DFT results

DFT-r2SCAN gives rock-salt scandium nitride (under biaxial strain of +3% in the (110) plane, other dimensions fixed) an average nearest-neighbor distance of 2.283 angstrom, a min. Sc–1NN distance of 2.283 angstrom and a longest Sc bond length in the first coordination shell of 2.317 angstrom.
DFT-HSE06 gives Cs₂H₂S (I4/mmm, tetragonal) (lattice parameters set to Rb₂H₂S values) an average nearest-neighbor distance of 2.255 angstrom and an average distance from the Cs site to its 18 nearest neighbors of 3.567 angstrom.
DFT-HSE06 gives Sc₆WO₁₂ (R3̄, rhombohedral) (applied [11̄00]–[0001] shear of +5.4%) an average nearest-neighbor distance of 1.988 angstrom, a min. O–1NN distance of 1.894 angstrom and a longest O bond length in the first coordination shell of 2.234 angstrom.
DFT-r2SCAN gives MgPb₂ZnTe₄ (R3m, rhombohedral) (lattice parameters set to MgHg₂ZnTe₄ values) an average nearest-neighbor distance of 2.755 angstrom and an average distance from the Pb site to its 4 nearest neighbors of 2.982 angstrom.
DFT-HSE06 predicts that Ca4Bi2O (I4/mmm) (+4.5% shear strain between [001] and [110]) has an average nearest-neighbor distance of 2.717 angstrom, a min. Ca–1NN distance of 2.369 angstrom and a longest Ca bond length in the first coordination shell of 2.702 angstrom.
DFT-r2SCAN predicts that Ti₆N (P3̄1m, trigonal) (under biaxial strain of +1.5% in the (0001) plane, other dimensions fixed) has an average nearest-neighbor distance of 2.086 angstrom, a min. Ti–1NN distance of 2.086 angstrom and a longest Ti bond length in the first coordination shell of 2.086 angstrom.
DFT-r2SCAN gives zinc silicon nitride (ZnSiN₂) (I4̄2d, tetragonal) (under biaxial strain of +2.4% in the (001) plane, other dimensions fixed) an average nearest-neighbor distance of 1.847 angstrom, a min. Si–1NN distance of 1.766 angstrom and a longest Si bond length in the first coordination shell of 1.766 angstrom.
DFT-r2SCAN predicts that HfTaCN (Pmma, orthorhombic) (lattice parameters set to HfZrCN values) has an average nearest-neighbor distance of 2.245 angstrom and an average distance from the Ta site to its 6 nearest neighbors of 2.310 angstrom.